MgB2 on diamond(110) by r2SCAN with HSE06 band edges (remark: this method failed its lab check) -> electron barrier 4.37 eV, hole barrier 0.93 eV
Hf3Si2 on InGaAs2(001) by r2SCAN with HSE06 band edges (remark: this method failed a lab check: a barrier's change between two contacts on one III–V crystal; this method failed a lab check: a barrier's change between two nitrides or other such compounds on Si or Ge) -> electron barrier -0.13 eV, hole barrier 0.65 eV
Ni2In3 on ZnTe(110) by r2SCAN with HSE06 band edges (remark: this method failed its lab check) -> electron barrier 1.10 eV, hole barrier 0.86 eV
Pt(111)/InN(0001)A Schottky contact by r2SCAN+rVV10 with HSE06 band edges (remark: this method failed a lab check: a barrier's change between two metals on one substrate) -> electron barrier -0.20 eV, hole barrier 0.88 eV
CaAl2 on Si(001) by r2SCAN with HSE06 band edges (remark: this method failed its lab check) -> electron barrier 0.22 eV, hole barrier 0.90 eV
Cd on GaAs(110) by r2SCAN with HSE06 band edges (remark: this method failed a lab check: a barrier's change between two contacts on one III–V crystal; this method failed a lab check: a barrier's change between two nitrides or other such compounds on Si or Ge) -> electron barrier 0.89 eV, hole barrier 0.34 eV [measured: Cd on GaAs: Schottky barrier for electrons = 0.82 eV (film, 1e+16 carriers per cm³, MOCVD-grown GaAs, metal deposited in UHV, I-V)]
monolayer WSSe (S side down) on ZrC(100) by r2SCAN+rVV10 with HSE06 band edges (remark: this method failed a lab check: a barrier's change between two contacts, against spectra) -> electron barrier 0.193 eV, hole barrier 1.737 eV
Rh(001) on MgO(110) by r2SCAN+rVV10 with HSE06 band edges -> electron barrier 3.29 eV